DFT results

formula & case & theory & remark & result \\
\hline
SiO$_{2}$/Si$_{3}$N$_{4}$ interface & interstitial O (charge -2; 2.6 Å into the amorphous Si3N4 from the interface; nearest its centre are O at 0.0 Å, Si at 1.6 Å and Si at 1.8 Å) in a stack & PBEsol on HSE06 geometries & atoms' shifts narrowly missed their lab check; one small model of the interface & N 1s ΔBE due to the defect (initial state, single atom, r = 3.3 Å from the defect centre) -0.96 eV; O 1s ΔBE due to the defect (initial state, single atom, r = 3.4 Å from the defect centre) -0.62 eV; N 1s ΔBE due to the defect (initial state, single atom, r = 3.4 Å from the defect centre) -0.72 eV \\
GaN with Si$_{3}$N$_{4}$ films on its polar faces & interstitial H (charge +1; 1.9 Å into the amorphous Si3N4 from the interface at the N face (000-1) of GaN; nearest its centre are H at 0.0 Å, N at 1.0 Å and H at 1.7 Å) in a stack & PBEsol on HSE06 geometries & atoms' shifts narrowly missed their lab check; one small model of the interface & N 1s ΔBE due to the defect (initial state, single atom, r = 1.0 Å from the defect centre) -0.16 eV; Si 2p ΔBE due to the defect (initial state, single atom, r = 2.3 Å from the defect centre) -0.30 eV; N 1s ΔBE due to the defect (initial state, single atom, r = 2.4 Å from the defect centre) 0.92 eV; N 1s ΔBE due to the defect (initial state, single atom, r = 2.6 Å from the defect centre) 0.42 eV; Si 2p ΔBE due to the defect (initial state, single atom, r = 2.9 Å from the defect centre) 0.45 eV; Si 2p ΔBE due to the defect (initial state, single atom, r = 3.0 Å from the defect centre) 0.49 eV \\